First-principles data

According to vdW-DF-cx, a neutral Ag vacancy (16-fold site) in Pt7Ag6 [R-3m] (52-atom cell) has a density of states within about 0.4 eV of the Fermi level of 0.525 states/eV per atom. At the vdW-DF-cx level, IrK$_2$O$_4$ [C2/m, #12] shows a density of states within about 0.4 eV of the Fermi level of 0.496 states/eV per atom and a spin polarisation near the Fermi level of 44.67 %. According to N12, Hf3ZrNi6 [Cm] has a density of states within about 0.4 eV of the Fermi level of 0.939 states/eV per atom and an energy of mixing from Zr2Ni3 and Hf2Ni3 in the Cmce structure of -0.164 meV/atom. At the r2SCAN+D3(BJ)-ATM level, Li incorporated on the Ag sublattice in AgLa$_5$Mg$_4$ [P4/mmm, #123] (1 in every 4 substituted) shows a density of states within about 0.4 eV of the Fermi level of 1.004 states/eV per atom. According to HSE06, RuTaB [Pmma, #51] (remark: doubtful: the cell's symmetry or starting geometry may have kept it from a lower structure) has a density of states within about 0.4 eV of the Fermi level of 0.384 states/eV per atom. At the PBEsol level, In incorporated on the Au sublattice in AlCuAu [Ama2, #40] (1 in every 12 substituted) shows a density of states within about 0.4 eV of the Fermi level of 0.241 states/eV per atom. According to HSE06, a neutral N interstitial defect in ZrHfAsP [R3m, #160] (calculated in a cell of 28 atoms) has a density of states within about 0.4 eV of the Fermi level of 0.157 states/eV per atom. At the r2SCAN+D3(BJ) level, a neutral In monovacancy (6-fold site) in Sn$_3$In$_3$Se$_8$ [R$\bar{3}$m, #166] (calculated in a cell of 28 atoms) shows a density of states within about 0.4 eV of the Fermi level of 0.443 states/eV per atom. According to HISS, GaCuSrSi$_2$ [I$\bar{4}$m2, #119] has a density of states within about 0.4 eV of the Fermi level of 0.136 states/eV per atom. At the HSE06 level, a neutral Si monovacancy (site 1 of 5) in SnSi$_5$CGe$_5$ [Pmm2, #25] (calculated in a cell of 48 atoms) shows a density of states within about 0.4 eV of the Fermi level of 0.148 states/eV per atom. At the HSE06 level, Li incorporated on the Ag sublattice in Ga$_9$Ag$_2$Mg$_3$ [Immm, #71] (16.7% Li doping) shows a density of states within about 0.4 eV of the Fermi level of 0.263 states/eV per atom. At the r²SCAN level, Ga$_2$Zr$_5$Sb [Fmmm, #69] shows a density of states within about 0.4 eV of the Fermi level of 1.055 states/eV per atom. According to BEEF-vdW, a neutral Cu monovacancy (12-fold site) in Cu$_2$Au [P6$_3$/mmc, #194] (calculated in a cell of 36 atoms) has a density of states within about 0.4 eV of the Fermi level of 0.299 states/eV per atom. According to HSE06, Ti$_2$ScBa$_3$O$_9$ [P$\bar{3}$m1, #164] has a density of states within about 0.4 eV of the Fermi level of 0.272 states/eV per atom and a largest spin moment on one atom of 0.179 μB. At the r2SCAN+SOC level, a neutral Sr monovacancy in InZn$_3$Pt$_4$Sr$_2$ [P$\bar{4}$m2, #115] (calculated in a cell of 30 atoms) shows a density of states within about 0.4 eV of the Fermi level of 0.310 states/eV per atom. According to r²SCAN, a neutral Nd monovacancy in Pd$_3$NdS$_4$ [Pm$\bar{3}$n, #223] (calculated in a cell of 32 atoms) has a density of states within about 0.4 eV of the Fermi level of 0.192 states/eV per atom, a spin polarisation near the Fermi level of 3.12 %, a net spin moment of the cell of 8.986 μB and a largest spin moment on one atom of 2.712 μB.